First-principles data

According to r²SCAN, ordered Mg0.5Hg0.5GeAs2 (I-4) (+2.4% uniaxial strain along [001], other dimensions held) has a total energy per atom referenced to zero strain of 3.518 meV per atom and a tension-positive uniaxial stress of 1.863 GPa.

At the GGA-PBEsol level, MgZn2S2Te (Imm2) (-1.6% uniaxial strain along [100]) shows a total energy per atom referenced to zero strain of 1.417 meV per atom and a tension-positive uniaxial stress of -1.196 GPa.

At the SOGGA level, chalcopyrite CuInS2 (I-42d) (+1% biaxial strain in the (001) plane) shows a total energy per atom referenced to zero strain of 0.816 meV per atom and a mean in-plane stress (negative in compression) of 0.698 GPa.

According to PET-OMat-S (machine-learned potential), LaAuGa6 (P4/mmm) (+1% biaxial strain in the (100) plane) has a total energy per atom referenced to zero strain of 0.962 meV per atom and a mean in-plane stress (negative in compression) of 0.745 GPa.

According to GGA-PBEsol, ordered In0.75Ga0.25As0.75Sb0.25 (Pm) (-0.75% uniaxial strain along [001]) has a total energy per atom referenced to zero strain of 0.365 meV per atom and a tension-positive uniaxial stress of -0.548 GPa.

According to MACE-MPA-0 (machine-learned potential), AlNbO4 (I4_1md) (+0.75% shear strain between [001] and [100]) has a total energy per atom referenced to zero strain of 0.195 meV per atom and a shear stress component of 0.780 GPa.

At the WC level, zinc blende InN (+1% uniaxial strain along [110]) shows a total energy per atom referenced to zero strain of 0.646 meV per atom and a tension-positive uniaxial stress of 1.296 GPa.

At the MACE-MPA-0+D3(BJ) (machine-learned potential) level, scheelite-type YVO4 (I41/a) (-3% biaxial strain in the (100) plane, other dimensions held) shows a total energy per atom referenced to zero strain of 23.08 meV per atom and a mean in-plane stress (negative in compression) of -10.80 GPa.

At the SCAN+rVV10 level, TeSe3O8 (Ama2) (-1% uniaxial strain along [010]) shows a total energy per atom referenced to zero strain of 0.266 meV per atom and a tension-positive uniaxial stress of -0.343 GPa.

According to GGA-PBEsol, MgCd2Se3 (Cmc2_1) (+2% biaxial strain in the (001) plane, other dimensions held) has a total energy per atom referenced to zero strain of 7.420 meV per atom and a mean in-plane stress (negative in compression) of 2.081 GPa.

According to PET-OMat-S+D3(BJ) (machine-learned potential), HfZrNiS4 (Cm) (+2% biaxial strain in the (001) plane, other dimensions held) has a total energy per atom referenced to zero strain of 9.029 meV per atom and a mean in-plane stress (negative in compression) of 3.708 GPa.

According to LDA, h-BN (P63/mmc) (+1.2% biaxial strain in the (0001) plane) has a total energy per atom referenced to zero strain of 7.932 meV per atom and a mean in-plane stress (negative in compression) of 13.19 GPa.

At the r²SCAN level, 2H-SiC (P6_3mc) (+1.6% uniaxial strain along [1-100]) shows a total energy per atom referenced to zero strain of 4.105 meV per atom and a tension-positive uniaxial stress of 8.010 GPa.

According to r²SCAN, InGaBAlP4 (Pm) (-3.6% uniaxial strain along [001]) has a total energy per atom referenced to zero strain of 12.42 meV per atom and a tension-positive uniaxial stress of -5.601 GPa.

At the PET-OMAD-S (machine-learned potential) level, ZnO (-3% biaxial strain in the (10-10) plane) shows a total energy per atom referenced to zero strain of 11.72 meV per atom and a mean in-plane stress (negative in compression) of -5.182 GPa.

According to Stillinger-Weber (force field), Cd4Hg2STe5 (P3m1) (-2% biaxial strain in the (0001) plane) has a total energy per atom referenced to zero strain of 7.006 meV per atom and a mean in-plane stress (negative in compression) of -1.766 GPa.

At the GGA-PBEsol level, LiSr2AgO4 (P4/mmm) (+3% uniaxial strain along [001]) shows a total energy per atom referenced to zero strain of 5.484 meV per atom and a tension-positive uniaxial stress of 4.518 GPa.

At the GGA-PBEsol level, ordered Sn0.3Ge0.1Si0.6 (R3m) (+3.38% shear strain between [0001] and [11-20]) shows a total energy per atom referenced to zero strain of 3.179 meV per atom and a shear stress component of 1.244 GPa.

At the r²SCAN level, ZrGeO4 (Cmmm) (+3% biaxial strain in the (001) plane) shows a total energy per atom referenced to zero strain of 22.60 meV per atom and a mean in-plane stress (negative in compression) of 10.28 GPa.

At the GGA-PBEsol level, zinc-blende CdSe (F-43m) (+2% biaxial strain in the (110) plane, other dimensions held) shows a total energy per atom referenced to zero strain of 7.058 meV per atom and a mean in-plane stress (negative in compression) of 2.160 GPa.

At the MACE-MPA-0+D3(BJ) (machine-learned potential) level, rock salt CaTe (+1.5% biaxial strain in the (110) plane) shows a total energy per atom referenced to zero strain of 3.635 meV per atom and a mean in-plane stress (negative in compression) of 1.212 GPa.

At the MS1 level, ZnSiN2 (R3m) (+6.75% shear strain between [1-100] and [0001]) shows a total energy per atom referenced to zero strain of 11.37 meV per atom and a shear stress component of 5.136 GPa.

According to r²SCAN, MgZnSeS (P1) (-2.4% biaxial strain in the (001) plane) has a total energy per atom referenced to zero strain of 7.847 meV per atom and a mean in-plane stress (negative in compression) of -2.341 GPa.

According to GFN1-xTB (tight binding), Ge7Si3 (R3m) (+2.4% biaxial strain in the (11-20) plane) has a total energy per atom referenced to zero strain of 11.46 meV per atom and a mean in-plane stress (negative in compression) of 3.111 GPa.